At the PBEsol level, NbSSe (space group R3m) (remark: doubtful) shows a density of states within about 0.4 eV of the Fermi level of 0.697 states/eV per atom. According to r²SCAN, v_Si⁰ (site 2 of 3) in ordered Zr0.25Ti0.75Si0.75Ge0.25 (space group Pm, no. 6) (32-site supercell) has a density of states within about 0.4 eV of the Fermi level of 0.489 states/eV per atom.